Computed values

formula & symmetry & case & theory & remark & result \\
\hline
GeH$_{4}$ adsorbed on the clean Cu(100) surface & - & coverage 0.99 per nm², reacted: split into GeH3 (on Cu) and H (on Cu), 1 Ge-H bond opened & r2SCAN+rVV10 & - & non-local dispersion part of the adsorption energy -0.31 eV \\
amorphous In-Ga-Zn-O (In:Ga:Zn = 4:1:1) & - & In atom (bonded to 6 O at 2.09 to 2.52 Å), sample 5, generated by quenching, no defect introduced & r2SCAN & such values missed their lab check, which had only other elements; a learned potential made the glass; the sign means little, as η is near 1 & indium-115 quadrupolar coupling C_Q -181 MHz; EFG asymmetry parameter η 0.99 \\
hafnon (hafnium silicate) & - & $\mathrm{N_{O}}$, spin magnetic moments of 1 and 0 μB in charge states +2 and +1, respectively, metastable in charge state +2 & HSE06 + one-dimensional multiphonon theory & one charge is never the lowest (negative U); the same atoms are lower as another defect; the spin is unsure; such values missed their lab check badly, and real capture can be far faster & σ$_{p}$(T = 300 K) for direct multiphonon capture of a hole at a defect of charge +1 1.1e-18 cm²; σ$_{p}$(T = 150 K) for direct multiphonon capture of a hole at a defect of charge +1 7.4e-20 cm²; σ$_{p}$(T = 450 K) for direct multiphonon capture of a hole at a defect of charge +1 3.8e-18 cm²; nonradiative hole capture coefficient at 300 K, direct multiphonon emission, for a centre initially in charge state +1 6.8e-12 cm³/s; activation energy of the hole capture cross section near 300 K for charge state +1 0.09 eV \\
a shorted capacitor of wurtzite Al0.67Sc0.33N (0001) on Ti-ended TiN(111) and under W(110) & - & 8 cation planes thick, ordered alloy with zigzag chains of the rarer cation, rock-salt TiN and bcc W strained to fit the film, abrupt single-domain model, polarized away from the top interface & RPBE on r2SCAN+rVV10 geometries & the same calculation in HSE06 missed its lab check; the bottom electrode is strained by up to 5.6% & n-type SBH (polarization away from the interface) 0.91 eV; electron injection barrier at the electrode to which the polarization points 1.63 eV; hole barrier Φ$_{h}$ at the interface with negative bound polarization charge 2.15 eV; Schottky barrier for holes Φ$_{Bp}$ (P toward the contact) 1.42 eV \\
amorphous In-Zn oxide (In:Zn = 1:2) & - & Zn atom (bonded to 3 O and 1 H; to 4 O without the defect; 1.67 Å from the defect) at an O vacancy holding one H (charge -1; as H on metal; the missing O was bonded to 4 Zn; nearest metals Zn at 1.7 Å, Zn at 1.8 Å, Zn at 2.3 Å, Zn at 3.2 Å and Zn at 3.4 Å) & r2SCAN & such values missed their lab check; a learned potential made the glass; it may ionize in a larger cell; metals trap two of the electrons, and in HSE06 such forms are almost never as stable as charge +1; includes a lasting rearrangement of the glass; the sign means little, as η is near 1 & ⁶⁷Zn C_Q 12.2 MHz; EFG asymmetry parameter η 0.95 \\
RuTi & Pm-3m & Mn migration by the vacancy mechanism, on Ru's site, paired with a vacancy of Ru & r2SCAN & - & manganese Bader net charge in the minimum-energy state -0.77 e; magnetic moment of the manganese atom in the minimum-energy configuration 0 Bohr magnetons; defect relaxation volume in the ground state -6.2 Å³; shortest Mn–Ti interatomic distance in the most stable configuration 2.61 angstrom; shortest Mn–Ru interatomic distance in the most stable configuration 3.06 angstrom \\
La/P co-substituted Pca2₁ Hf$_{0.5}$Zr$_{0.5}$O$_{2}$ (La on 6.25% of cation sites, P on 6.25% of cation sites) & - & unstressed, one Hf$_{14}$Zr$_{14}$La$_{2}$P$_{2}$O$_{64}$ SQS, +P to −P along the lowest unconstrained path located, 32 f.u. switched & r2SCAN+rVV10 & the polar phase is strongly distorted; a more distorted form of the stress-free polar phase is lower & volume per cation site (TS) 34.37 Å³; calculated bandgap energy (at the transition state) 4.16 eV \\
pristine rutile TiO$_{2}$(110) & - & Ti atom (in Cl3Ti; bonded to 3 Cl, and to 3 O of the surface) of the adsorbed product of the step TiCl4 → TiCl3* + Cl*, adsorbed at a surface density of 0.87 × 10¹⁴ per cm² & PBEsol ΔSCF on r2SCAN+rVV10 geometries & not checked against measurements; the product may have lower forms; less sure for a transition metal in a compound & Ti 2p3/2 binding energy shift relative to Ti bonded to 4 Cl in gas-phase TiCl$_{4}$ -1.44 eV \\
initially bare Mo(110), then modified (added Cl: 4.8 per nm²) & - & recoil ejection of MoCl2 from the surface, kick along the outward normal to the group MoCl2 as a whole with ligands that it shared with its neighbours, which has 10 Mo-Mo and 4 Cl-Mo bonds to the surface and whose Mo lies 1.82 Å below the highest atom, 0.84 nm² cell at 0 K, one trajectory after a recoil of 9.885 eV & r2SCAN molecular dynamics & - & Δz(MoCl$_{2}$, t = 197.96 fs) 3.51 angstrom; Δz(MoCl$_{2}$, t = 264.94 fs) 4.01 angstrom \\
surface step Al(CH$_{3}$)$_{3}$* + CuCl* → Al(CH$_{3}$)$_{3}$Cl* + Cu* on the Al/Cu-terminated (001) surface of η2-CuAl, indexed with b < c < a & - & - & harmonic transition-state theory on RPBE//rev-vdW-DF2 & only an estimate, as no saddle converged; further bonds break past the saddle & base-10 logarithm of the per-site forward rate constant in s⁻¹ at 200 °C and unit coverages 5.1; base-10 logarithm of the per-site forward rate constant in s⁻¹ at 300 °C and unit coverages 6.5; base-10 logarithm of the per-site forward rate constant in s⁻¹ at 400 °C and unit coverages 7.5; log10 of the reverse rate coefficient in s⁻¹ per surface site at 300 °C, for unit coverages of the reacting species 8.9 \\
amorphous Si3N4 with 4.3 NH2 and 4.3 NH per nm² & - & etch step (*N)2(*NH)SiF + HF(g) + HF(g) → (*N)2SiF2 + *NH2 + HF(g) (HF breaking the Si-N back bond (to *NH), with a second HF as the proton's relay), at the Si that starts bonded to F at 1.61, N at 1.70, N at 1.78 and N at 1.82 Å, whose 1.70 Å bond breaks, 1.16 nm² cell & r2SCAN+rVV10 & its edge-sharing tetrahedra may be unusually reactive; one patch of a glass that a learned potential made; one site of one small amorphous model; the path runs on past a lower adduct; the surface is metastable, as it has a lower form & ΔE$_{ZPE}$ (separated reactants → separated products) 0.11 eV \\
dissociation of adsorbed cyclo[CH(SiI)CHCHCHCH] into adsorbed cyclo[CH(Si)CHCHCHCH] and adsorbed I on the Mo/Si-terminated tetragonal MoSi$_{2}$(110) slab & - & - & harmonic transition-state theory on optB88-vdW//rev-vdW-DF2 & the same calculation in rev-vdW-DF2 missed its lab check on barriers; no saddle, as the path falls straight to the products & log10 k$_{fwd}$ (s⁻¹) at 200 °C 11.4; log10 k$_{fwd}$ (s⁻¹) at 300 °C 11.8; log10 k$_{fwd}$ (s⁻¹) at 400 °C 12.2; log10 of the reverse rate coefficient in s⁻¹ per surface site at 300 °C, for unit coverages of the reacting species 12.0 \\
bare Co(0001) slab & - & N atom (in C6H18N3Ti; bonded to 2 C and Ti, and to Co of the surface) of the adsorbed product of the step Ti(NMe2)4 → Ti(NMe2)3* + NMe2*, adsorbed at a surface density of 1.19 × 10¹⁴ per cm² & PBEsol ΔSCF on r2SCAN+rVV10 geometries & not checked against measurements; the product may have lower forms & N 1s BE shift vs. N bonded to 2 C and Ti in Ti(NMe2)4(g) (adsorbate-free surface WF added) 0.57 eV \\
α-cristobalite SiO2(101) with 4.9 single silanols per nm² & - & C atom (in C10H16, which has no bond to the surface; bonded to H and 3 C) of reacted Sr(C5Me5)2 (split into C10H15Sr (on O) and C10H16 (with H from the slab, with no bond to the surface)), coverage 0.61 per nm² & HSE06 ΔSCF on r2SCAN+rVV10 geometries & not checked against measurements; other products may be lower & core-level C 1s binding-energy shift (relative to C bonded to 3 C and Sr in gaseous Sr(C5Me5)2) 1.24 eV \\
beryllium-doped wurtzite ZnO (8.33% of cation sites) & - & uniform switching path through layered-hexagonal, (0001) film, ε$_{biax}$ = +1%, one quasirandom Zn$_{44}$Be$_{4}$O$_{48}$ cell & PBEsol & not checked against measurements & energy barrier for polarization reversal 201.5 meV per formula unit; energy of the switched state relative to the initial state, with the dopant sites unchanged 0.0 meV per formula unit; c-axis spontaneous polarization, half the polarization change on switching 84.0 μC/cm2 \\
Mo_Si at the (011) twin boundary of MnP-type NiSi & - & solute coverage of one atom per 0.66 nm² & RPBE & not checked against measurements & minimum segregation energy over all sites, relative to a substitutional site in bulk NiSi (negative if bound) -0.07 eV \\
rutile tin dioxide & - & $\mathrm{Mn_{Sn}}$, charge -1, spin 2, about C2h symmetry, nucleus: Mn with 6 O at 1.95 to 2.12 Å, part of the defect and with the most spin & HSE06 & not checked against measurements & manganese-55 quadrupolar coupling constant 67.3 MHz; EFG asymmetry parameter η 0.67 \\
clean m-ZrO$_{2}$($\bar{1}$11) & - & C atom (bonded to 2 H, C and S) of intact adsorbed BuSH, adsorbed at a surface density of 0.75 × 10¹⁴ per cm² & PBEsol ΔSCF on r2SCAN+rVV10 geometries & not checked against measurements; at best metastable, as a reacted form is lower & core-level C 1s binding-energy shift (relative to C bonded to 2 H, C and S in gaseous BuSH) -0.66 eV \\
Si$_{0.75}$Ge$_{0.25}$ biaxially strained to match the underlying Si(001) substrate & - & Ge atom (bonded to 4 Si at 2.41 to 2.62 Å; 3.5 Å from the defect's centre; 6.4 Å into the Si0.75Ge0.25 from the other interface) at a Ge vacancy (charge -2; 7.6 Å into the Si0.75Ge0.25 from the interface) in a stack & r2SCAN ΔSCF on HSE06 geometries & atoms' shifts narrowly missed their lab check; one small model of the interface & ΔBE(Ge 2p) vs. the interior average of defect-free Si$_{0.75}$Ge$_{0.25}$ -0.84 eV \\
Y/P co-substituted Pca2₁ Hf$_{0.5}$Zr$_{0.5}$O$_{2}$ (Y on 6.25% of cation sites, P on 6.25% of cation sites) & - & no applied stress, one SQS realization with cell contents Hf$_{14}$Zr$_{14}$Y$_{2}$P$_{2}$O$_{64}$ & r2SCAN+rVV10 & - & mass density 7.694 g/cc; effective polar-mode frequency 298 cm⁻¹ \\
an Al vacancy near the interface of pseudomorphic Al0.25Ga0.75N on GaN(0001) & - & 1.6 Å into the Al0.25Ga0.75N from interface 1, the Ga face, (0001), of GaN against Al0.25Ga0.75N, at a site bonded to 4 N & HSE06 & one site in one model; the defect moves or rebonds away from this site; this method missed its lab check & (+3/0) charge transition level above the VBM of Al$_{0.25}$Ga$_{0.75}$N 1.09 eV; thermodynamic transition level (+3/0), energy below the conduction band edge of Al$_{0.25}$Ga$_{0.75}$N 2.63 eV \\
InGaZnO$_{4}$ (IGZO) & P2/m & $\mathrm{W_{In}}$-$\mathrm{Li_{Zn}}$, Ga and Zn ordered in rows, charge 0, spin 1, on the In site with 6 O at a mean 2.19 Å, about C1 symmetry, nucleus: In with 6 O at 2.14 to 2.23 Å, 3.33 Å from the atom with the most spin, mean of 2 alike & PBEsol on HSE06 geometries & sensitive to the k-mesh; the isotropic part lacks core polarization & isotropic hyperfine coupling constant a$_{iso}$ for ¹¹⁵In 369 MHz; axial component of the ¹¹⁵In hyperfine tensor, (A∥ − a$_{iso}$)/2 2.85 MHz \\
reaction Ir(EtCp)(CO)2* → Ir(EtCp)(CO)* + CO* on Ir(111) precovered with 1.9 (EtCp) per nm² & - & A = 1.61 nm² & harmonic transition-state theory on rev-vdW-DF2 & this method missed its lab check on clean surfaces' barriers; may be too fast, as any rise to the separated fragments isn't counted & log10(s$_{r}$) at 300 °C, with s$_{r}$ the reactive sticking coefficient without blocking by the layer 0.0 \\
the reaction Ru(CH3)Cp(CO)2* → Ru(CH2)Cp(CO)2* + H* on Ru(0001) precovered with 10.1 O per nm² & - & 1.59 nm² cell & r2SCAN+rVV10//rev-vdW-DF2 & the same calculation in rev-vdW-DF2 missed its lab check on clean surfaces' barriers; the clean surface was searched harder than the layer; it binds differently on the clean surface & coverage-induced shift of the transition-state energy from its clean-surface value, both relative to the gas phase 3.09 eV \\